DFT results

We ran PBE+D3(BJ) on WNbS2Se2 (P-6m2) and found that its density of states within about 0.2 eV of the Fermi energy is 0.472 states/eV per atom.
When LiAlPI (P63mc) is calculated with PBE+D3 (remark: doubtful), the density of states within about 0.2 eV of the Fermi energy is 0.169 states/eV per atom.
We ran GGA-PBEsol on W6PtPd (P4/mmm) and found that its density of states within about 0.2 eV of the Fermi energy is 0.809 states/eV per atom.
We ran r²SCAN on NbSi3CGe3 (R3m) and found that its density of states within about 0.2 eV of the Fermi energy is 0.498 states/eV per atom.
When AgSbO3 (Pm-3m) is calculated with GGA-PBEsol (remark: doubtful), the density of states within about 0.2 eV of the Fermi energy is 0.171 states/eV per atom.
We ran GGA-PBEsol on HfSn (P213) and found that its density of states within about 0.2 eV of the Fermi energy is 0.842 states/eV per atom.
When PtAuSn2 (P-3m1) is calculated with GGA-PBE, the density of states within about 0.2 eV of the Fermi energy is 0.488 states/eV per atom, the mean Fermi velocity ⟨v_F⟩ is 7.170 10⁵ m/s, the VRH shear modulus G is 25.39 GPa, the Young's modulus (Voigt–Reuss–Hill average) is 69.87 GPa, the second-order elastic constant C11 is 116.9 GPa and the second-order elastic constant C12 is 79.93 GPa.
We ran r²SCAN on B2 TaRu and found that its density of states within about 0.2 eV of the Fermi energy is 1.461 states/eV per atom, its mean Fermi velocity ⟨v_F⟩ is 3.384 10⁵ m/s and its energy per atom referenced to the P4/mmm structure is 38.01 meV per atom.
When In2CuSn (P4/mmm) is calculated with GGA-PBEsol, the density of states within about 0.2 eV of the Fermi energy is 0.439 states/eV per atom and the mean Fermi velocity ⟨v_F⟩ is 8.063 10⁵ m/s.
When Zr3Co3Ge2Si (P-6) (constrained to the Ti3Co3Ge2Si lattice) is calculated with GGA-PBE, the density of states within about 0.2 eV of the Fermi energy is 0.628 states/eV per atom.
We ran GGA-PBEsol on CoAl (Pmm2) and found that its density of states within about 0.2 eV of the Fermi energy is 0.809 states/eV per atom, its spin polarization around the Fermi energy is -44.42 % and its maximum spin magnetic moment on a single atom is 1.234 Bohr magnetons.
We ran TPSS on W2Ir3Co3 (Amm2) and found that its density of states within about 0.2 eV of the Fermi energy is 0.561 states/eV per atom, its spin polarization around the Fermi energy is -2.88 % and its maximum spin magnetic moment on a single atom is 0.790 Bohr magnetons.